DFT results

* GaAl2P3 [Imm2], +3% biaxial strain in the (001) plane, other dimensions held: DFT (r2SCAN) calculated smallest direct gap 2.307 eV
* Hg1 Pb1 S2 [Pmc2₁, no. 26], cell parameters taken from CdHgS₂: DFT (r2SCAN) calculated smallest direct gap 1.149 eV